DFT results

DFT-PBEsol run on antipolar orthorhombic (Pbca) Hf0.5Zr0.5O2 with Al on 6.25% of the cation sites and Ta on 6.25% of the cation sites, clamped to the polar phase's (001) plane at +2% biaxial strain, in its own lowest orientation, one quasi-random Hf14Zr14Al2Ta2O64 cell (remark: not checked against measurements) finished: E − E(monoclinic film) = 92.4 meV per formula unit
r2SCAN+rVV10 run on t-ZrO2:La (P42/nmc) with 12.5% La on the cation sublattice and 3.12% charge-compensating V_O on the O sublattice, in-plane lattice fixed to the polar phase's (001) plane at -2% biaxial strain, most stable orientation of this phase, one Zr28La4O62 special quasirandom structure (remark: this method missed its lab check) finished: E − E(monoclinic film) = -71.7 meV per formula unit
HSE06 on r2SCAN+rVV10 geometries run on t-ZrO2:Al (P42/nmc) with 12.5% Al on the cation sublattice and 3.12% charge-compensating V_O on the O sublattice, in-plane lattice fixed to the polar phase's (001) plane at 0% biaxial strain, most stable orientation of this phase, one Zr28Al4O62 special quasirandom structure (remark: the same calculation in r2SCAN+rVV10 missed its lab check; the tetragonal cell is distorted, and is tetragonal only on average) finished: E − E(monoclinic film) = 11.4 meV per formula unit